{"compound": "CsI", "system": "(001) film, about 8 Å thick", "method": "HSE03", "computed band gap [eV]": 4.70}
{"compound": "Ga3Al2P2As3", "space_group": "Cm", "system": "v_As (q = 0) (next to 4 Ga), 30 atoms per supercell, pure elements as reference", "method": "DFT-PBEsol", "formation energy [eV]": 3.14}
{"compound": "CdZn3O4", "space_group": "P3m1", "system": "(11-20) surface, 6.6 Å film", "method": "HSEsol", "ionization potential [eV]": 7.09}
{"compound": "L11 PtCu", "space_group": "R-3m", "system": "neutral Pt vacancy, 32-atom cell, Pt-rich", "method": "DFT-PBEsol", "remark": "doubtful: it includes the strain energy of another functional's geometry", "formation energy [eV]": 2.62}
{"compound": "AuCuO", "space_group": "Cmme", "system": "Co_Cu, 1 out of 8", "method": "DFT-PBEsol", "remark": "doubtful", "lattice constant b [Å]": 7.190}
{"compound": "chromium orthoborate", "space_group": "R-3c", "system": "Fe_Cr, 1 out of 8", "method": "r2SCANh", "computed gap between filled and empty levels [eV]": 2.752, "net spin moment of the cell [μB]": 26, "largest spin moment on one atom [μB]": 4.016}
{"compound": "caesium silver indium chloride double perovskite", "method": "DFT-PBEsol", "remark": "doubtful", "mean electronic relative permittivity": 3.993, "long-wavelength refractive index (mean over directions)": 1.998}
{"compound": "CdIn2Se4", "space_group": "P-42m", "system": "neutral O interstitial, 28-atom cell, from the pure elements", "method": "RPBE", "remark": "doubtful: it includes the strain energy of another functional's geometry", "formation energy [eV]": 0.11}
{"compound": "CuPt-type In0.5Al0.5P", "system": "Si_Al, 1 out of 7", "method": "mBJ", "computed widest gap near the Fermi level [eV]": 1.865, "computed gap between filled and empty levels [eV]": 0.000, "experiment": "In0.5Al0.5P (alloy, F-43m): smallest direct gap 2.61 eV (film, 6e+17 carriers per cm³, p-type cladding layer in laser structure, photoreflectance)"}
{"compound": "HfZrGe2S2", "space_group": "P4mm", "method": "DFT (r2SCAN)", "formation energy [eV per atom]": -1.26}
{"compound": "LuF3", "space_group": "P-3m1", "system": "(11-20) surface, 5.8 Å film", "method": "DFT-PBEsol", "ionization potential [eV]": 8.29}
{"compound": "CdInAlO4", "space_group": "R3m", "system": "Pb_Al, 1 out of 4", "method": "vdW-DF2", "remark": "doubtful: it includes the strain energy of another functional's geometry", "substitution energy [eV]": 6.16}
{"compound": "antifluorite dimagnesium plumbide", "system": "(111) slab, 12.0-Å-thick slab", "method": "DFT-PBE", "density of states within about 0.2 eV of the Fermi level [states/eV per atom]": 0.084}
{"compound": "Hf3Sn3N8", "space_group": "R-3m", "system": "In_Sn (6-fold site), 1 out of 6", "method": "DFT-PBE", "remark": "doubtful: it includes the strain energy of another functional's geometry", "substitution energy [eV]": 0.91}
{"compound": "In2GaPAs2", "space_group": "P3m1", "system": "Pb_In (next to 4 As), 1 out of 8", "method": "DFT-PBEsol", "lattice constant a [Å]": 4.176, "lattice constant c [Å]": 10.30, "mean distance from the doped site to its 4 nearest neighbours [Å]": 2.719, "change in volume per atom [%]": 1.714}
{"compound": "ordered GaP0.5As0.5", "space_group": "C2", "method": "DFT-PBE", "lattice constant a [Å]": 5.623, "lattice constant b [Å]": 16.87, "lattice constant c [Å]": 5.623}
{"compound": "NiW", "space_group": "P4/mmm", "system": "(110) slab, 7.5-Å-thick slab", "method": "DFT-PBEsol", "density of states within about 0.2 eV of the Fermi level [states/eV per atom]": 0.922}
{"compound": "Mg2Zn3S3Se2", "space_group": "R3m", "system": "(11-20) slab, 3.9-Å-thick slab", "method": "DFT-PBEsol", "surface energy [J/m²]": 0.39}
{"compound": "4Hb-TaSe2", "space_group": "P63/mmc", "system": "sheet, 1 layer", "method": "optB86b-vdW", "remark": "doubtful: it includes the strain energy of another functional's geometry", "formation energy [eV per atom]": -0.70}
{"compound": "1T-platinum(IV) selenide", "space_group": "P-3m1", "system": "nanosheet, 1L nanosheet", "method": "DFT (LDA)", "electron affinity [eV]": 4.61}
{"compound": "PbTa2SiC2Ge2", "space_group": "P2", "method": "PET-MAD-S 1.6 (machine-learned potential)", "elastic Debye temperature [K]": 220.8}
{"compound": "α-cristobalite-like carbon dioxide", "space_group": "P41212", "system": "(100) slab, 4.1-Å-thick slab", "method": "DFT (LDA)", "remark": "doubtful: it includes the strain energy of another functional's geometry", "surface energy [J/m²]": 0.31}
{"compound": "PtPdSi2", "space_group": "Pmc21", "system": "(010) slab, 18.0-Å-thick slab", "method": "DFT-PBEsol", "density of states within about 0.2 eV of the Fermi level [states/eV per atom]": 0.423}
{"compound": "NbWReS6", "space_group": "Cm", "system": "nanosheet, 1L nanosheet", "method": "PBE+D3(BJ)", "cleavage energy [J/m²]": 0.54}
{"compound": "YAl2N3", "space_group": "Pmmm", "method": "DFT-PBE", "volume [Å³ per atom]": 10.9}
{"compound": "2H-niobium(IV) sulfide", "space_group": "P63/mmc", "system": "nanosheet, 1L nanosheet", "method": "PBE+D3(BJ)", "mean distance to the nearest neighbour [Å]": 2.472, "height between the outermost atoms [Å]": 3.134, "lattice constant a [Å]": 3.311}
{"compound": "BeZnO2", "space_group": "I-42d", "method": "DFT (LDA)", "computed smallest direct gap [eV]": 2.770}
{"compound": "WMoGe2Si2", "space_group": "Amm2", "system": "v_Si (q = 0) (next to 3 Ge, 3 Mo, 2 Si and 2 W), 36 atoms/cell", "method": "r2SCAN+SOC", "density of states within about 0.4 eV of the Fermi level [states/eV per atom]": 0.307}
{"compound": "modified-fluorite ruthenium oxide", "system": "(110) slab, 3.4-Å-thick slab", "method": "DFT-PBEsol", "computed band gap [eV]": 0.00, "experiment": "bulk RuO2 (phase not stated): band gap 0 eV (metallic, no gap)"}
{"compound": "zabuyelite (dilithium carbonate)", "space_group": "C2/c", "system": "(001) slab, 8.7-Å-thick slab", "method": "PET-OMAD-S (machine-learned potential)", "surface energy [J/m²]": 0.20}
{"compound": "CuAgI2", "space_group": "P-4m2", "method": "DFT (LDA)", "computed band gap [eV]": 0.90}
{"compound": "ordered CdS0.5Se0.5", "space_group": "P3m1", "system": "(11-20) slab, 8.4-Å-thick slab", "method": "DFT (r2SCAN)", "surface energy [J/m²]": 0.35}